| Compound | Space group | Functional | E_form [eV per atom] | measured |
|---|---|---|---|---|
| K4W2OCl10 | I4/mmm | r2SCAN+rVV10 | -1.83 | - |
| CsMg2F5 | Imma | r²SCAN | -3.48 | - |
| CoFe2Se4 | Pban | r²SCAN | -0.36 | - |
| MgFeGe2O6 | C2/c | r2SCAN+U | -2.10 | - |
| KUO3 | Pm-3m | r2SCAN+U | -3.18 | formation enthalpy = -1522.9 kJ/mol (powder, 298.15 K, solution calorimetry) |
| RbAuS | C2/c | r2SCAN+rVV10 | -0.81 | - |
| Li3Ni2O5 | C2 | r2SCAN+U | -1.54 | - |
| SbICl2 | Pnma | r2SCAN+D4 | -0.82 | - |
| Nd4O5(O2)2 | C2/m | r2SCAN+rVV10 | -2.75 | - |
| Bi5Mn3Fe3O18 | P1 | r2SCAN+U | -1.55 | - |
| K4Co3FeO8 | P1 | r2SCAN+U | -1.50 | - |
| ordered Mg0.5Cd0.5S | P21/c | r2SCAN+rVV10 | -1.12 | - |
| Na3TaSe2S2 | Fmm2 | r2SCAN+rVV10 | -1.23 | - |
| Mn2FeReO6 | P1 | r2SCAN+U | -1.82 | - |
| pyrochlore Mn2Sc2O7 | - | r2SCAN+U | -2.83 | - |
| Fe3Nb3SbTe3 | R3m | r2SCAN+rVV10 | -0.24 | - |